HSE06-D3(BJ)//r2SCAN+rVV10 run on (0001) surface of β-Si₃N₄ terminated by NH₂ (6.0 nm⁻²) and NH (6.0 nm⁻²), etch step (*N)2(*NH)Si(SH) + HCl(g) → (*N)2(*NH)SiCl + H2S(g) (HCl replacing SH), 1.50 nm² surface cell (remark: r2SCAN+rVV10 missed its lab check on barriers; a higher saddle may lie on the way; a lower path may exist; the saddle may be that of another motion) finished: transition-state energy (relative to the separated reactants) = 1.35 eV, reverse barrier (from the adsorbed products) = 1.96 eV
PBE0-D3(BJ) on r2SCAN+rVV10 geometries run on HfSiO₄ glass, reaction Si-O + CH3OH → Si-OCH3 + H-O of one molecule with one Si-O bond, lowest obtained in a survey of bonds of the same type (remark: barely checked against measurements; a learned potential made the glass; probably about 0.2 eV too low, to judge by coupled cluster on molecules; the search is unsure in glasses with a metal; the molecule may have easier ways to react; the attacked bond doesn't fully break) finished: transition-state energy (relative to the free gas and the empty glass) = 0.39 eV
r2SCAN+rVV10 run on La₂Si₂O₇ glass, reaction Si-O + CH3OH → Si-OCH3 + H-O of one molecule with one Si-O bond, lowest obtained in a survey of bonds of the same type (remark: barely checked against measurements; a learned potential made the glass; probably about 0.2 eV too low, to judge by coupled cluster on molecules; the search is unsure in glasses with a metal; the molecule may have easier ways to react) finished: transition-state energy (relative to the free gas and the empty glass) = -0.08 eV
r2SCAN+rVV10 run on hydroxyl-covered (0001) face of hexagonal La₂O₃ with an areal density of 10.0 OH nm⁻², reaction OH* + aniline → NHPh* + H2O (surface group's replacement), 1.20 nm² surface cell (remark: not checked against measurements; a higher saddle may lie on the way; the barrier may be largely the molecule's release from another site; the product isn't quite the equation's; the saddle covers only part of the step; the saddle may be that of another motion) finished: transition-state energy (relative to the separated reactants) = -0.01 eV, reverse barrier (from the adsorbed products) = 0.20 eV
r2SCAN on r2SCAN+rVV10 geometries run on a-Si:H (10% H, H₁₂Si₁₀₈ cell), reaction Si-Si + HBr → Si-Br + H-Si of one molecule with one Si-Si bond, representative 2.29 Å Si–Si bond, attacked Si with 1 H + 3 Si neighbours, leaving Si with 4 Si at 103°, 113°, 123° to the bond (remark: barely checked against measurements; a learned potential made the glass; some cells of the glass have a lower form; probably about 0.2 eV too low, to judge by coupled cluster on molecules; the attacked bond doesn't fully break) finished: transition-state energy (relative to the free gas and the empty glass) = 1.51 eV
r2SCAN+rVV10 run on amorphous SiO₂ with one OH group per six Si atoms (Si₃₆O₇₅H₆ model), reaction Si-O + H2S → Si-SH + H-O of one molecule with one Si-O bond, 3-bond average, typical sites (remark: barely checked against measurements; the glass is a bond-switching model; probably about 0.2 eV too low, to judge by coupled cluster on molecules; at some sites the attacked bond doesn't fully break) finished: transition-state energy (relative to the free gas and the empty glass) = 2.21 eV, activation barrier (from the molecule's lowest state beside the bond) = 2.36 eV
PBE0-D3(BJ) on r2SCAN+rVV10 geometries run on amorphous SrTiO3, reaction Sr-O + NH3 → Sr-NH2 + H-O of one molecule with one Sr-O bond, lowest found in a search over such bonds (remark: barely checked against measurements; a learned potential made the glass; probably about 0.2 eV too low, to judge by coupled cluster on molecules; the search is unsure in glasses with a metal; the attacked bond doesn't fully break) finished: transition-state energy (relative to the free gas and the empty glass) = 0.17 eV
PBE0-D3(BJ) on r2SCAN+rVV10 geometries run on porous OSG low-k dielectric (SiCOH) with Si:CH3 = 3:2 (represented by Si₂₇C₁₈O₄₅H₅₄), reaction Si-CH3 + HBr → Si-Br + CH4 of one molecule with one Si-CH3 bond, a single 1.84 Å bond, picked for its low TS energy, between the attacked Si (bound to 3 O, 1 C) and the leaving C (bound to 3 H, 1 Si, angles to the bond 111°, 111°, 112°) (remark: barely checked against measurements; the glass is a bond-switching model; probably about 0.2 eV too low, to judge by coupled cluster on molecules) finished: transition-state energy (relative to the free gas and the empty glass) = 1.28 eV, activation barrier (from the molecule's lowest state beside the bond) = 1.73 eV
r2SCAN on r2SCAN+rVV10 geometries run on Ta₂O₅ glass, reaction Ta-O + CH3OH → Ta-OCH3 + H-O of one molecule with one Ta-O bond, single reaction site picked for a low TS: breaking bond 1.9 Å, first shell of attacked Ta 6 O, first shell of leaving O 2 Ta, angle at leaving atom 130° (remark: barely checked against measurements; a learned potential made the glass; other bonds change too; probably about 0.2 eV too low, to judge by coupled cluster on molecules; the search is unsure in glasses with a metal; the attacked bond doesn't fully break) finished: transition-state energy (relative to the free gas and the empty glass) = 0.54 eV, activation barrier (from the molecule's lowest state beside the bond) = 0.38 eV
rev-vdW-DF2 on r2SCAN+rVV10 geometries run on Si₃₀B₈O₇₂ glass (a borosilicate with cation ratio B:Si = 4:15), reaction B-O + H2 → B-H + H-O of one molecule with one B-O bond, at one 1.37 Å bond chosen for a low-energy saddle point, where the B under attack has 3 O neighbours and the leaving O has 1 B and 1 Si, its other bond lying at 124° to this one (remark: barely checked against measurements; the glass is a bond-switching model; probably about 0.2 eV too low, to judge by coupled cluster on molecules) finished: transition-state energy (relative to the free gas and the empty glass) = 1.76 eV, activation barrier (from the molecule's lowest state beside the bond) = 1.80 eV
PBE0-D3(BJ) on r2SCAN+rVV10 geometries run on a-SiC:H with 42 at.% H (modeled as Si₄₀C₄₄H₆₀), reaction Si-C + CH3OH → Si-OCH3 + H-C of one molecule with one Si-C bond, a single Si–C bond of 1.91 Å picked for a low-lying TS, where the attacked Si has 1 H and 3 C neighbours and the leaving C has 1 H and 3 Si, inclined at 101°, 103° and 131° to the bond (remark: barely checked against measurements; the glass is a bond-switching model; probably about 0.2 eV too low, to judge by coupled cluster on molecules) finished: transition-state energy (relative to the free gas and the empty glass) = 1.36 eV, activation barrier (from the molecule's lowest state beside the bond) = 1.16 eV
rev-vdW-DF2//r2SCAN+rVV10 run on amorphous Si₂N₂O terminated with 1.7 NH₂, 3.4 OH and 3.4 NH groups per nm², etch step (*NH)2(*O)Si(OH) + HF(g) + NH3(g) → (*NH)2SiF(OH) + *OH + NH3(g) (HF breaking the Si-O back bond, with NH3 as the proton's relay), Si site with initial bond lengths Si-O 1.62, 1.66 Å and Si-N 1.70, 1.73 Å, breaking the 1.66 Å bond, 1.18 nm² cell (remark: r2SCAN+rVV10 missed its lab check on barriers; a higher saddle may lie on the way; its edge-sharing tetrahedra may be unusually reactive; one patch of a glass that a learned potential made; one site of one small amorphous model; the surface is metastable, as it has a lower form) finished: transition-state energy (relative to the separated reactants) = -0.38 eV, reverse barrier (from the adsorbed products) = 0.92 eV
rev-vdW-DF2 on r2SCAN+rVV10 geometries run on Si₄O₅N₂ glass, reaction Si-O + HCl → Si-Cl + H-O of one molecule with one Si-O bond, local geometry of one site picked for low-energy transition and final states: 1.64 Å bond from the attacked Si (3 O and 1 N ligands) to the leaving O (bound to 2 Si, 94° apart) (remark: barely checked against measurements; a learned potential made the glass; probably about 0.2 eV too low, to judge by coupled cluster on molecules) finished: transition-state energy (relative to the free gas and the empty glass) = 0.09 eV, activation barrier (from the molecule's lowest state beside the bond) = 0.54 eV
r2SCAN on r2SCAN+rVV10 geometries run on Hf₂Si₂O₅N₂ glass, reaction Hf-N + H2 → Hf-H + H-N of one molecule with one Hf-N bond, one bond chosen as representative, 2.41 Å long, coordination 5 O + 3 N at the attacked Hf and 2 Si + 2 Hf at the leaving N, angles to the bond at that N 90°, 97°, 129° (remark: barely checked against measurements; a learned potential made the glass; other bonds change too; probably about 0.2 eV too low, to judge by coupled cluster on molecules; the search is unsure in glasses with a metal; the attacked bond doesn't fully break; the product is barely a minimum) finished: transition-state energy (relative to the free gas and the empty glass) = 2.51 eV, activation barrier (from the molecule's lowest state beside the bond) = 1.93 eV